DFT results

| formula | space group | case | functional | remark | result |
|---|---|---|---|---|---|
| decomposition of surface-bound Al(CH3)2Br to surface-bound Al(CH3)2 and bromine adatom on Mo(111) | - | - | harmonic transition-state theory on optB88-vdW//rev-vdW-DF2 | the same calculation in rev-vdW-DF2 missed its lab check on barriers | log10 of the rate constant of the forward reaction in s⁻¹ at 200 °C 10.6; log10 of the rate constant of the forward reaction in s⁻¹ at 300 °C 10.9; log10 of the rate constant of the forward reaction in s⁻¹ at 400 °C 11.1; log10 of the reverse rate constant in s⁻¹ at 300 °C, per site at unit coverages 8.4; log10 of the reactive uptake coefficient per gas-surface collision at T = 300 °C 0.0 |
| Si(100)-(2×1), with one OH and one H on each dimer, and every OH on the same side of the row | - | N atom (in C11H24N3Zr; bonded to H, 2 C and Zr) of reacted ZrCp(NMe2)3 (turned into C11H24N3Zr (with H from the slab, on O)), coverage 0.85 per nm² | r²SCAN on r²SCAN+rVV10 geometries | other products may be lower | ground-state Bader charge of N -1.17 e; final-state partial charge on N from Bader analysis, including the charge of the core hole -1.22 e; Bader electron gain ΔN of the adsorbate in response to core ionization (overestimates the transferred charge) 0.12 |
| amorphous In-Ga-Zn oxide (In:Ga:Zn = 2:1:1) | - | In atom (bonded to 6 O; 3.81 Å from the defect) at an O vacancy holding two H (charge +2; as one H on metal and a hydroxyl; the missing O was bonded to 1 In, 1 Ga and 1 Zn; nearest metals Ga at 1.8 Å, Zn at 2.1 Å, In at 2.1 Å, Ga at 3.0 Å and Zn at 3.6 Å) | r²SCAN | such values missed their lab check, which had only other elements; a learned potential made the glass; includes a lasting rearrangement of the glass; the sign means little, as η is near 1 | nuclear quadrupole interaction constant C_Q(¹¹⁵In) 88 MHz; asymmetry parameter η of the electric field gradient tensor 0.97 |
| RhAl | Pm-3m | Ta on Al's site at the antiphase boundary on (110), with a shift of 1/2[1-11], after sliding sideways from the ideal structure | r²SCAN | not checked against measurements | ΔE_seg (site adjacent to the fault plane, nearest position, negative = segregation favored) -0.987 eV |
| gas-phase reaction Al(iPr)3 + NH3 → Al(iPr)2(NH2) + C3H8 | - | - | transition-state theory on PBE0-D3(BJ) | not checked against measurements; the barrier from the reactants' complex may be much higher | log10 of the reaction frequency per molecule (s⁻¹) in 100 Pa of co-reactant at 200 °C 2.5; log10 of the reaction frequency per molecule (s⁻¹) in 100 Pa of co-reactant at 300 °C 2.4; log10 of the reaction frequency per molecule (s⁻¹) in 100 Pa of co-reactant at 400 °C 2.3 |
| hydrogen interstitial (H_i) in amorphous InGaZnO4 | - | 168-atom model no. 5, E_F = E_CBM, chemical potential from ½H2 | HISS | a learned potential made the glass; the activation energy is too high, to judge by measurements; the highest saddle's energy is only estimated | E_f + E_m (lowest formation energy, long-range migration barrier), q = +1 0.79 eV |
| gas-phase reaction TiCl3 → TiCl2 + Cl | - | - | ωB97M-V//PBE0-D3(BJ) | - | 298 K enthalpy of reaction 426.6 kJ/mol |
| the gas-phase reaction Zn(N(CH3)2)(C2H5) → Zn(C2H5) + N(CH3)2 | - | - | a collision-limit estimate on CCSD(T)//PBE0-D3(BJ) with Lindemann falloff | not checked against measurements | log10 of an upper bound on the rate constant in s⁻¹ at 300 °C, in 100 Pa of N2 -8.9 |
| interstitial F at the Σ5 (310)[001] symmetric tilt grain boundary in CsCl-type RuAl | - | one solute atom per 0.84 nm² | RPBE | not checked against measurements | Rice-Wang ΔW_sep per solute, most favorable free-surface site on either side of the fracture (< 0 embrittling) -2.94 eV |
| β-Si3N4(0001) with 6.0 OH and 6.0 NH per nm², carrying the product of O-H* + Ru(EtCp)2 → O-Ru(EtCp)* + EtCpH | - | H2 adsorbed, 1.50 nm² cell | r²SCAN+rVV10 | includes a rearrangement of the surface; the slab has a lower form | closest H···Ru contact, H of the molecule to Ru of the surface 1.74 Å; maximum H-H bond elongation in the molecule upon adsorption 14 %; Q_Bader(adsorbate) -0.03 e |
| alpha-quartz SiO2 | P3221 | Sn on Si's site next to a vacancy of O, net spin 0 μB at charge +2 and 1 μB at charge +1 | HSE | it has rearranged away from the named sites; one charge is never the lowest (negative U); an unsure charge correction; one vibration describes it poorly; such barriers missed their lab check, and real ones can be far lower | classical thermal barrier for hole capture from the 1D configuration-coordinate model, starting charge state +1 0.00 eV; activation barrier for capture of a hole at charge +1, Marcus model 0.02 eV |
| aqueous ligand substitution [PdCl2(H2O)2] + Cl⁻ → [PdCl3(H2O)]⁻ + H2O | - | - | ωB97M-V/C-PCM//B3LYP-D4 with no outer waters | the same calculation in ωB97M-V/SMD missed its lab check | decadic logarithm of the complexation constant at 25 °C 8.5 |